Computed values

Task: estimate the r2SCAN meta-GGA result for YPt2Si2 (#139).
Answer: first (lowest) plasmon energy 15.12 eV